DFT results

When Rb3Zn7TlSn6Sb10 (R3c) is calculated with HSE, the net magnetic moment is 0.00 μB/atom.
When Sb2O3F3 (R32) is calculated with r²SCAN+rVV10, the net magnetic moment is 0.00 μB/atom.
We ran r²SCAN on Sc3SiCl3 (I4132) and found that its net magnetic moment is 0.00 μB/atom.
We ran r²SCAN+rVV10 on LiBeP (R3m) and found that its net magnetic moment is 0.00 μB/atom.
We ran r²SCAN on YCu3Ga2 (P6/mmm) and found that its net magnetic moment is 0.00 μB/atom.
We ran r²SCAN+rVV10 on Hg2Sn (P-3m1) and found that its net magnetic moment is 0.00 μB/atom.
When Mg4RhPd (P4/mmm) is calculated with r²SCAN, the net magnetic moment is 0.00 μB/atom.
We ran r²SCAN on ordered Rb0.25K0.75TaO3 (P4/mmm) and found that its net magnetic moment is 0.00 μB/atom.
When Nd3Sc2Ga3O12 (Ia-3d) is calculated with r²SCAN (remark: 4f moments left out), the net magnetic moment is 0.00 μB/atom.
We ran r²SCAN+rVV10 on (BF3)(PF3) (P1) and found that its net magnetic moment is 0.00 μB/atom.
When Ca3BC17 (Amm2) is calculated with r²SCAN, the net magnetic moment is 0.00 μB/atom.
When TlIn2I3 (P-3m1) is calculated with r²SCAN+rVV10, the net magnetic moment is 0.00 μB/atom.
When AuSn2P3 (Cc) is calculated with r²SCAN, the net magnetic moment is 0.00 μB/atom.
When SrBeI4 (Pnma) is calculated with r²SCAN, the net magnetic moment is 0.00 μB/atom.
We ran r²SCAN on V6PtZn (Pm-3) and found that its net magnetic moment is 0.00 μB/atom.
We ran r²SCAN on PdPtZn2 (P4/mmm) and found that its net magnetic moment is 0.00 μB/atom.
When LaAsSe (Pnma) is calculated with r²SCAN+rVV10, the net magnetic moment is 0.00 μB/atom.
We ran r²SCAN on Ti4ZnB6 (P-6m2) and found that its net magnetic moment is 0.00 μB/atom.
We ran HSE on ScTi(BO3)2 (P-1) and found that its net magnetic moment is 0.00 μB/atom.
When PbNb2O6 (Pbcn) is calculated with r²SCAN, the net magnetic moment is 0.00 μB/atom.
When Ca3CoN3 (P63/m) is calculated with r²SCAN (remark: the magnetic order is undecided), the net magnetic moment is 0.00 μB/atom.
We ran r²SCAN+U on CsTlCu2O2 (Pmn21) and found that its net magnetic moment is 0.00 μB/atom.
We ran r²SCAN+rVV10 on Sc10O6Se9 (P-1) and found that its net magnetic moment is 0.00 μB/atom.
When La3Ti2Ge2Si2N11 (Pba2) is calculated with r²SCAN, the net magnetic moment is 0.00 μB/atom.